DFT results

Crystal  Space group  Theory  Bulk modulus B [GPa]
LaAgO2 (lanthanum silver oxide)  R-3m, #166  r²SCAN  99